DFT results

[r2SCAN] CoFe7N2 (Fm-3m, No. 225): bulk-to-shear modulus ratio = 7.95, shear-wave speed cs = 1.85 km/s, average sound velocity = 2.11 km/s, Debye temperature (ΘD) = 284 K
[r²SCAN+rVV10] silver (001)/sodium chloride (001) interface: film–substrate separation = 2.96 Å